GaMoAs (P4/nmm), at the lattice parameters of TaGaAs | mBEEF | density of states within about 0.2 eV of the Fermi level 0.125 states/eV per atom